DFT results

| compound | space group | case | theory | net magnetic moment μ [μB per atom] |
|---|---|---|---|---|
| Co2Al3 | I4/mmm | at 4.5 GPa | BLYP | 0.19 |
| Eu2YAl6Ge6 | P-31m | - | r²SCAN | 0.93 |